Simulation summary

According to DFT-r2SCAN, a helium interstitial defect in ruthenium monoaluminide (Pm$\bar{3}$m, cubic) (most favorable position, He surrounded by 2 Ru and 4 Al atoms) (remark: rough, from a coarse k-mesh) has a relaxation volume ΔV$_{rel}$ of 9.1 Å^3.

At the PBEsol (partly with r²SCAN force constants) + T-matrix and Boltzmann transport level, W on Al's site in α-Al2O3 (R-3c) (charge +3, no free-carrier scattering, averaged over directions) (remark: the same calculation in r2SCAN missed its lab check on dopants that give free carriers; the defect's scattering is probably a little low) shows a n$_{defect}$ for a 10% reduction in κ$_L$ at 300 K of 1.1e+19 cm⁻³ and a n$_{defect}$ for a 50% reduction in κ$_L$ at 300 K of 1.7e+20 cm⁻³.

According to ωB97M-V/C-PCM//B3LYP-D4, the aqueous cleavage of the Ge-H bond of Ge(OH)3-H by water (3 further explicit waters, in pure water, associative path) (remark: this method missed its lab check; ωB97M-V's barriers for Ge and SiGe are far above those from measured etch rates) has a Δ‡G at 25 °C (greatest increase from the reactants or any preceding local minimum) of 143.6 kJ mol⁻¹ and a base-10 logarithm of the per-bond Eyring rate (s⁻¹) in neat water at 25 °C of -12.4.

At the DFT-r2SCAN level, a substitutional palladium impurity at the silicon site in zinc-blende GeSi (F$\bar{4}$3m, cubic) shows a Bader charge on Pd for defect charge state q = 0 of -0.47 e and a Bader charge on Pd for defect charge state q = -1 of -0.55 e.

At the ωB97M-V without VV10//ωB97X-D3(BJ) level, gaseous SiMe2Cl2 (name: dichlorodimethylsilane) (remark: not checked against measurements) shows an isotropic static electronic polarizability of 11.5 Å^3.

According to optB88-vdW//r²SCAN+rVV10, the reaction O-H* + AlMe3 → O-AlMe2* + CH4 (AlMe3 = trimethylaluminium) at a full inhibitor layer of (dimethylamino)trimethylsilane (bound by SiMe3(NMe2) + H* → SiC3H9* + C2H7N; 2.8 per nm²) on amorphous SiO$_2$ surface with an OH density of 4.1 nm⁻² (1.45 nm² of surface per supercell) (remark: not checked against measurements; one patch of a glass that a learned potential made; the slab has a lower form) has a saddle-point energy relative to the isolated reactants of 0.49 eV, a reaction barrier from the adsorbed state of 1.17 eV, a ΔE‡ shift of the TS level by the inhibitor (inhibited − uninhibited, best site on each) of 1.43 eV, a reaction energy from the separated reactants to the adsorbed products of -1.67 eV and an overall reaction energy, separated reactants to separated products of -1.72 eV.

At the HSE06 on r²SCAN geometries level, an O atom (bonded to 1 In and 2 Ga; 3.70 Å from the defect) at interstitial H (charge +1; as a hydroxyl; nearest metals Zn at 2.3 Å, Zn at 2.3 Å, In at 2.6 Å, Ga at 2.8 Å and In at 3.0 Å) in amorphous mixed oxide of indium, gallium and zinc in the atomic proportions 2:1:1 (remark: such values missed their lab check; a learned potential made the glass) shows a C_Q (e²qQ/h) of ¹⁷O of 5.93 MHz.

At the optB88-vdW//rev-vdW-DF2 level, MoO$_2$(C$_2$H$_4$)F_ads on molybdenum (110) (remark: the same calculation in rev-vdW-DF2 missed its lab check) shows an E$_{form}$ (ref. Mo(s), CH$_4$(g), HF(g), H$_2$O(g), H$_2$(g)) of -2.88 eV.

At the LAK on r²SCAN geometries level, an O atom (bonded to 4 Zn; 3.16 Å from the defect) at interstitial H (charge -1; as a hydroxyl; nearest metals Zn at 2.4 Å, In at 2.5 Å, Zn at 2.6 Å, In at 2.6 Å and Zn at 2.8 Å) in amorphous In-Zn-O with In:Zn = 1:3 (remark: such values missed their lab check; a learned potential made the glass; metals trap two of the electrons, and in HSE06 such forms are almost never as stable as charge +1; includes a lasting rearrangement of the glass) shows a C_Q (e²qQ/h) of ¹⁷O of 2.40 MHz.

According to r²SCAN+rVV10, OH adsorbed on a free monolayer of WSe2 (coverage 0.66 per nm², intact) (remark: not checked against measurements) has a ΔE$_{ads}$ (negative means binding) of -0.54 eV.

According to ωB97M-V//ωB97X-D3(BJ), gaseous XeF⁺ (cation of: xenon monofluoride) has a GS spin multiplicity of 1.

At the DFT-PBEsol level, the band of the Hf-O stretch of OH bonded to Hf (mixed with the torsion of OH bonded to Hf; 3 modes per cell) on hydroxylated monoclinic HfO2(-111), with 2.3 terminal OH and 2.3 bridging OH per nm² (1.3 nm² cell) (remark: not checked against measurements) shows an IR band intensity per simulation cell (electric field along the surface normal) of 57 km/mol.

At the r²SCAN with semicore states level, a Zn atom (bonded to 4 O at 1.91 to 2.05 Å) (the lower in coupling of 2 such) in amorphous mixed oxide of indium, gallium and zinc in the atomic proportions 1:3:6 (sample 4, generated by quenching, no defect introduced) (remark: such values missed their lab check; a learned potential made the glass) shows a ⁶⁷Zn quadrupole coupling constant (C_Q) of 13.7 MHz.

According to transition-state theory on r²SCAN+rVV10, the reaction Sr-O + H2O → Sr-OH + H-O of one molecule with one Sr-O bond in SrTiO$_3$ (amorphous) (one representative site: d(Sr–O) = 2.59 Å, attacked Sr neighbors 7 O, leaving O neighbors 1 Ti + 3 Sr, ∠Sr–O–X = 89°, 97°, 110° from this bond) (remark: not checked against measurements; a learned potential made the glass; other bonds change too; the attacked bond doesn't fully break; no tunnelling or back reaction) has a log10 of the pre-exponential factor in s⁻¹ at 25 °C, including the zero-point contribution of 15.3, a log10 of the pre-exponential factor in s⁻¹ at 400 °C, including the zero-point contribution of 14.4 and a log10 of the pre-exponential factor in s⁻¹ at 900 °C, including the zero-point contribution of 14.2.

At the r²SCAN+rVV10 on rescaled rev-vdW-DF2 geometries level, silver incorporated substitutionally at one lattice site 1.9 Å into ferromagnetic cobalt from its (0001) surface (remark: the same calculation in rev-vdW-DF2 missed its lab check on pure metals) shows an Ag-for-Co substitutional energy E$_{subst}$ (reference states: pure solid Ag, pure ferromagnetic solid Co) of 1.87 eV and an impurity segregation energy, E(this site) − E(same site type 4.0 Å deep) of 0.14 eV.

At the rev-vdW-DF2 level, an adatom of S on the Se face of free-standing Janus 2H-WSSe monolayer shows a favoured charge state q for E$_F$ in the middle of the gap of 0.00 e.

According to DFT-PBEsol, Ca-substituted perovskite BaZrO$_3$ (4 Ca on Ba sites per 8 formula units) (one special quasirandom structure relaxed to zero stress, space group Pm, pseudocubic a ≤ b ≤ c) (remark: the same calculation in r2SCAN+rVV10 missed its lab check; the perovskite cell's tilts and polarity may come from its cation order; the cell is polar, so this may be a frozen ferroelectric's response) has a soft-mode frequency ω$_s$ in the a direction of 66 cm^-1, a b-axis soft-mode frequency of 75 cm^-1, a soft-mode frequency ω$_s$ in the c direction of 155 cm^-1, a proportion of the ionic dielectric response along a arising from the soft phonon of 0.14, a b-axis soft-mode contribution normalized to the b-axis ionic dielectric constant of 0.27 and a soft-mode fraction of the ionic dielectric constant along c of 0.18.

At the rev-vdW-DF2 level, the decomposition of adsorbed cyclic CH(O)CHCHCHCH to adsorbed cyclopentadienyl and adsorbed atomic oxygen on the (10$\bar{1}$1) surface of ruthenium (remark: this method missed its lab check) shows an E$_{TS}$ − E$_{IS}$, with the adsorbed reactant as initial state of 0.55 eV.

According to r²SCAN ΔSCF, the nearest metal to an H on metal at interstitial H (charge -1) in amorphous mixed oxide of indium, gallium and zinc in the atomic proportions 3:2:1 (remark: not checked against measurements; a learned potential made the glass; without the cell's charged background, about 0.2 eV higher per unit of positive charge; some sites aren't minima in HSE06; most sites probably have a lower form) has a ΔE$_B$(In 3d) relative to the In average in the defect-free film (mean of 4 sites where the atom is In) of -0.28 eV, an In 3d XPS binding-energy shift from the element's average in the defect-free film (lowest of 4 sites occupied by In) of -0.44 eV and an In 3d core-level shift (CLS) from the mean In 3d BE of the defect-free film, maximum across the 4 sites that are In of 0.05 eV.

According to r²SCAN on r²SCAN+rVV10 geometries, a Si atom (in C3H9Si; bonded to 3 C, and to O of the surface) of the adsorbed product of the step O-H* + SiMe3(NMe2) → O-SiMe3* + HNMe2 on OH-terminated amorphous InGaZnO$_4$ (6.9 OH nm⁻²) (surface concentration Γ = 0.86 nm⁻²) (remark: one small patch, and a learned potential made the glass; the surface is metastable, as it has a lower form; the product may have lower forms) has a Bader effective charge of silicon in the ground state of 2.91 e, an atoms-in-molecules (AIM) charge on Si with the core vacancy present and its charge counted of 2.27 e and a change in adsorbate Bader electron population from the ground state to the core-hole state (overestimates electron transfer) of 0.24.

According to PBEsol on r²SCAN geometries, Li on Ta's site in amorphous Ta4N5 (mean over sites) (remark: not checked against measurements; a learned potential made the glass; only 1 site gave a value; sites were chosen for an easy hop of the host's atom) has an activation barrier for a jump into an adjacent vacant Ta site of 0.34 eV and an excess activation energy of vacancy-mediated hopping over Ta's own (hop barrier difference less vacancy binding) of -0.30 eV.

At the PBEsol on r²SCAN geometries level, Rh on Cu's site in amorphous Cu50Zr50 (mean over sites) (remark: not checked against measurements; a learned potential made the glass) shows an E$_{sub}$ (vs. bulk Rh and bulk Cu) of -1.12 eV.

According to optB86b-vdW on r²SCAN geometries, a substitutional cobalt impurity at the titanium site in titanium(III) nitride (Fm$\bar{3}$m, cubic) (remark: not checked against measurements) has a defect formation energy of dissolved Co, chemical potentials fixed by bulk Co and bulk Ti of 4.27 eV.

At the ωB97X-D3(BJ) level, gaseous HfCl(NMe2)3⁻ (doublet, anion of: chlorotris(dimethylamido)hafnium) (remark: the ion is at best metastable) shows a min. Hirshfeld spin pop., single NMe2 ligand of 0.05 and a highest Hirshfeld spin population of any NMe2 group of 0.08.

At the PBE0-D3(BJ)//ωB97X-D3(BJ) level, gaseous IrCp(py) (name: (cyclopentadienyl)(pyridine)iridium) (remark: not checked against measurements; the ion is at best metastable) shows a vertical detachment energy of the isomerized anion of 1.39 eV.

At the ωB97M(2)//PBE0-D3(BJ) level, gaseous RhHBr2 (remark: a ground state's spin is unsure) shows a ΔE$_{ST}$ (E$_T$ − E$_S$) of 6.2 kJ mol⁻¹.

According to PBEsol ΔSCF on r²SCAN+rVV10 geometries, an N atom (bonded to 2 C, and to Ir of the surface) of intact adsorbed pyridine on bare Ir(111) (coverage 0.98 per nm²) (remark: not checked against measurements) has a core-level N 1s binding-energy shift (relative to N bonded to 2 C in gaseous pyridine, after adding the adsorbate-free surface's work function) of -1.13 eV.

According to LAK, LiHg$_3$ (P6$_3$/mmc, hexagonal) (crystal structure from r2SCAN) has a Fermi velocity averaged over the Fermi surface of 11.1 ×10⁵ m/s.

According to r²SCAN + Boltzmann transport with a constant relaxation time, L12 LaTl$_3$ (crystal structure from r2SCAN) (remark: this method missed its lab check on Hall coefficients for a constant mean free path; the mean Hall coefficient's sign depends on the scattering that is assumed) has a low-field ordinary Hall constant at 295 K (positive if hole-like) of -3.25 ×10⁻¹⁰ m³/C.

At the ωB97M-V//ωB97X-D3(BJ) level, gaseous SnH2(NH2) (name: amidodihydridotin) shows a proportion of Sn 5p character in the extra electron's orbital in the optimised anion structure of 61 %, a proportion of Sn 5s character in the extra electron's orbital in the optimised anion structure of 22 %, a proportion of H 1s character in the extra electron's orbital in the optimised anion structure of 13 % and a √⟨r²⟩ of the excess-electron orbital at the anion's equilibrium structure of 1.9 Å.

According to r²SCAN-D4//rev-vdW-DF2, the sublimation Zn2(S2CNEt2)2(Et)2(s) → Zn2(S2CNEt2)2(Et)2(g) (crystal of discrete molecules packed in P21/c, 2 f.u. in the primitive cell) (remark: the same calculation in rev-vdW-DF2 missed its lab check on differences between like compounds) has a sublimation energy excluding zero-point and thermal contributions of 153.5 kJ mol⁻¹, an enthalpy change on sublimation at 298 K of 150.6 kJ mol⁻¹ and a ΔE$_{disp}$ (D4 part of the static sublimation energy) of 92.1 kJ mol⁻¹.

At the LAK on r²SCAN geometries level, a Zn atom (bonded to 4 O; 3.75 Å from the defect) at interstitial H (charge +1; as a hydroxyl; nearest metals In at 2.6 Å, In at 2.6 Å, In at 2.7 Å, Ga at 2.8 Å and In at 3.0 Å) in amorphous mixed oxide of indium, gallium and zinc in the atomic proportions 4:2:3 (remark: such values missed their lab check; a learned potential made the glass) shows a ⁶⁷Zn quadrupole coupling constant (C_Q) of -31.9 MHz.